formula & space group & case & theory & remark & result & observed \\
\hline
tetragonal Sc$_{4}$Pd$_{5}$Pt$_{4}$ intermetallic & I4/m, tetragonal & - & r²SCAN & - & field gradient Vzz (Pt) 10.1 ×10²¹ V/m²; field gradient's asymmetry (Pt) 0.52 & - \\
tetragonal Sr$_{2}$Cu$_{4}$AuSb$_{3}$ (strontium copper gold antimonide) & P$\bar{4}$m2, tetragonal & 197Au Mössbauer spectroscopy & r²SCAN & - & quadrupole splitting (Au) 2.44 mm/s; field gradient Vzz (Au) 23.0 ×10²¹ V/m²; field gradient's asymmetry (Au) 0.00 & - \\
triclinic V$_{2}$O$_{3}$ (vanadium oxide) & P1, triclinic & - & r²SCAN & - & Curie Weiss temperature 3.0 K & V2O3 (R-3c): Curie-Weiss temperature = -600 K (fit above the metal-insulator transition) \\
orthorhombic Sr$_{2}$RhPt intermetallic & Amm2, orthorhombic & - & r²SCAN & - & field gradient's asymmetry (Rh) 0.38; field gradient Vzz (Pt) -9.35 ×10²¹ V/m²; field gradient's asymmetry (Pt) 0.46 & - \\
Ba2Ca4N & I4/mmm & - & r²SCAN & - & field gradient Vzz (Ba) -2.25 ×10²¹ V/m²; field gradient's asymmetry (Ba) 0.00; quadrupole coupling size (Ba) 12.9 MHz; highest NQR line (Ba) 6.43 MHz; field gradient Vzz (N) -1.23 ×10²¹ V/m²; field gradient's asymmetry (N) 0.00 & - \\
SnBaSi3O9 & No. 188 & substitutional Cr impurity at the Sn site, in the growth that favours it most & r2SCAN with HSE06 band edges & - & formation energy with Fermi level at valence band top (charge +2) -0.78 eV; formation energy with Fermi level at valence band top (charge +1) -0.40 eV; formation energy with Fermi level at valence band top (charge 0) 0.82 eV & - \\
orthorhombic RbCu$_{2}$TaTe$_{4}$ (rubidium copper tantalum telluride) & Ama2, orthorhombic & - & r2SCAN + SOC & The undoped crystal's own electrons and holes change the coefficient by 10 μV/K or more up to 10¹⁸ per cm³ at 900 K, and the second set's often at heavier doping and lower temperature too. Those values hang on the gap, and on giving electrons and holes the same relaxation time. r2SCAN usually makes a gap too narrow. HSE06 gives these bands a gap of 1.70 eV & undoped Seebeck coefficient (600 K) 564 μV/K & - \\
Ba9Ge4O & I4/m & holes & r2SCAN + SOC & The undoped crystal's own electrons and holes change the coefficient by 10 μV/K or more up to 10¹⁸ per cm³ at 300 K, up to 10²⁰ at 600 K and up to 10²⁰ at 900 K, and the second set's often at heavier doping and lower temperature too. Those values, of which some even have their sign reversed, hang on the gap, and on giving electrons and holes the same relaxation time. r2SCAN usually makes a gap too narrow. HSE06 gives these bands a gap of 0.39 eV & Seebeck coefficient at 600 K (doping 1e+19 per cm³) 92 μV/K & - \\